formula  case  functional  remark  decadic logarithm of the rate of passage over the barrier (s⁻¹ per empty site) starting from gas at 1 Torr and 100 °C  decadic logarithm of the rate of passage over the barrier (s⁻¹ per empty site) starting from gas at 1 Torr and 200 °C  decadic logarithm of the rate of passage over the barrier (s⁻¹ per empty site) starting from gas at 1 Torr and 300 °C  decadic logarithm of the rate of passage over the barrier (s⁻¹ per empty site) starting from gas at 1 Torr and 400 °C  log10 of the rate constant (s⁻¹) for reaction from the adsorbed state at 100 °C  log10 of the rate constant (s⁻¹) for reaction from the adsorbed state at 200 °C
α-cristobalite SiO2(101) with 4.9 NH2 per nm²  reaction N-H* + WF6 → N-WF5* + HF (first ligand exchange), 1.63 nm² cell  transition-state theory on rev-vdW-DF2//r2SCAN+rVV10  r2SCAN+rVV10 missed its lab check on barriers; the products lie above the transition state; the surface is metastable, as it has a lower form  0.5  0.3  0.2  0.1  5.0  6.5